{"formula": "(0001)-oriented ScZr7Al6 surface", "sg": "P-6m2", "xc": "r²SCAN", "surface energy per unit area [J m⁻²]": 2.07}
{"formula": "Cd2SiAs2Br2", "sg": "I-42d", "case": "(103) surface", "xc": "r2SCAN+rVV10", "remark": "perhaps lowered by a distortion", "surface energy per unit area [J m⁻²]": 0.53}
{"formula": "(105)-oriented UCo2B2 surface", "sg": "I4/mmm", "case": "ISPIN = 1", "xc": "PBEsol", "surface energy per unit area [J m⁻²]": 2.64}
{"formula": "(101)-oriented CaScGaO4 surface", "sg": "Pnma", "xc": "r²SCAN", "surface energy per unit area [J m⁻²]": 1.33}
{"formula": "(010)-oriented Hf5Ge4 surface", "sg": "Pnma", "xc": "r²SCAN", "surface energy per unit area [J m⁻²]": 1.56}
{"formula": "(10-17)-oriented CsNdS2 surface", "sg": "R-3m", "xc": "r2SCAN+rVV10", "surface energy per unit area [J m⁻²]": 0.52}
{"formula": "Sc4Ag3Ga", "sg": "P4/mmm", "case": "(113) surface", "xc": "r²SCAN", "surface energy per unit area [J m⁻²]": 1.40}
{"formula": "Zr4Mn3Fe3CoRu", "sg": "P3m1", "case": "(10-12) surface", "xc": "r²SCAN", "surface energy per unit area [J m⁻²]": 2.25}
{"formula": "(10-11)-oriented ordered Ge0.25Si0.75C surface", "sg": "P63mc", "xc": "r2SCAN+rVV10", "remark": "may be polar", "surface energy per unit area [J m⁻²]": 3.41}
{"formula": "KH2PO4", "sg": "Fdd2", "case": "(111) surface", "xc": "r²SCAN", "surface energy per unit area [J m⁻²]": 0.35}
{"formula": "(100)-oriented Sr2ZrSiO6 surface", "sg": "Fm-3m", "xc": "r²SCAN", "surface energy per unit area [J m⁻²]": 1.29}
{"formula": "(110)-oriented ordered In0.5Ga0.5As surface", "sg": "I-42d", "xc": "r2SCAN+rVV10", "surface energy per unit area [J m⁻²]": 0.76}
{"formula": "(111)-oriented FeNi2Pd3 surface", "sg": "Cmmm", "xc": "r²SCAN", "surface energy per unit area [J m⁻²]": 1.89}
{"formula": "(001)-oriented Li4Hg29Mn2Se32 surface", "sg": "Cmm2", "xc": "r2SCAN+rVV10", "surface energy per unit area [J m⁻²]": 0.35}
{"formula": "(11-20)-oriented Mg2Cu3Si surface", "sg": "P63/mmc", "xc": "r²SCAN", "surface energy per unit area [J m⁻²]": 1.55}
{"formula": "Ni12Cu2Al13Ge2", "sg": "P4/m", "case": "(130) surface, no spin", "xc": "r²SCAN", "surface energy per unit area [J m⁻²]": 1.50}